DFT results

formula, system, theory, remark, electron affinity [eV]
ordered In0.5Ga0.5Se0.5Te0.5, "atomically thin sheet, untwisted bilayer, Se facing a hollow of the other layer", HSE06@PBE, doubtful, 3.48
ordered In0.5Ga0.5S0.5Se0.5, atomically thin sheet, PBE+D3(BJ), doubtful, 4.01
WSeTe, "atomically thin sheet, two monolayers in the same orientation, tellurium above selenium", PBE+D3(BJ), doubtful, 4.41
Ga2SeS, "sheet, two layers, parallel, Se over S", r2SCAN, doubtful, 4.04
LuTlPI, "atomically thin sheet, double layer, interlayer rotation 180°, Tl at the I top site", HSE06, "doubtful: the run may have ended in a false, metastable or unconverged electronic or spin state", 3.18
GaS (gallium(II) sulfide), atomically thin sheet, r²SCAN+D3(BJ), -, 3.73
GeScSbSe4, "atomically thin sheet, two monolayers in the same orientation, selenium above scandium", PBE+D3(BJ), doubtful, 4.84
AsSbSe2Te, "atomically thin sheet, bilayer, 0° twist, Se atop Se", HSE06@PBE, doubtful, 4.58
GaSe (gallium(II) selenide), "atomically thin sheet, untwisted bilayer, Se facing a hollow of the other layer", HSE06@PBE, -, 3.66
ZrS2, sheet, LDA, -, 5.79
InS (indium monosulfide), "atomically thin sheet, two monolayers in the same orientation, sulfur above indium", r²SCAN+rVV10, -, 4.55
Bi2Te3, sheet, rev-vdW-DF2, -, 4.51
BiSbSeTe2, "atomically thin sheet, double layer, interlayer rotation 180°, Te at the Se top site", r²SCAN+rVV10, doubtful, 4.29
BiSbSTe2, "atomically thin sheet, two monolayers in the same orientation, tellurium above sulfur", r²SCAN+rVV10, doubtful, 5.70
SnS2, "sheet, two layers, parallel, S over a deeper S", HSE06, -, 4.97
ordered AlSe0.5S0.5, "atomically thin sheet, two monolayers in the same orientation, selenium above sulfur", BLYP+D3, doubtful, 3.52
PbI2 (lead(II) iodide), "atomically thin sheet, bilayer, 0° twist, I atop I", HSEsol, -, 3.80
ordered GaTe0.5Se0.5, "atomically thin sheet, two monolayers in the same orientation, tellurium above selenium", rev-vdW-DF2, doubtful, 4.86
PtSe2, "sheet, two layers, turned 180°, Se over a deeper Se", LDA, doubtful, 4.70
WSSe, "sheet, two layers, turned 180°, S over Se", LDA, doubtful, 3.53
WO2 (tungsten dioxide), atomically thin sheet, r2SCAN, -, 5.12
ZrSSe, "atomically thin sheet, double layer, interlayer rotation 180°, Se at the Zr top site", PBE, doubtful, 5.32
InSbTe3, "atomically thin sheet, double layer, interlayer rotation 180°, Te at the Sb top site", PBE+D3(BJ), doubtful, 4.49
PbBi2Te4, "atomically thin sheet, bilayer, 0° twist, Te atop Te", LDA, -, 4.69
CdCl2 (cadmium(II) chloride), "atomically thin sheet, two monolayers in the same orientation, chlorine above cadmium", PBEsol+D3, -, 4.39
WS2 (tungsten disulphide), "atomically thin sheet, two monolayers in the same orientation, sulfur above tungsten", rev-vdW-DF2, doubtful, 4.13
Bi2Te2S, "atomically thin sheet, two monolayers in the same orientation, tellurium above sulfur", RPBE+D3, -, 4.42
HfSe2, "sheet, two layers, turned 180°, Se over a deeper Se", LDA, doubtful, 5.26
GeC (germanium carbide), "atomically thin sheet, bilayer, 180° twist, C above a hollow site", HSE06, -, 3.55
WSTe, atomically thin sheet, LDA, doubtful, 3.26
BiSbSe2Te, "atomically thin sheet, double layer, interlayer rotation 180°, Se–Se eclipsed across the interface", r²SCAN+rVV10, -, 4.70
SnZnTe2, "sheet, two layers, turned 180°, Te over a hollow", PBEsol+D3, doubtful, 5.38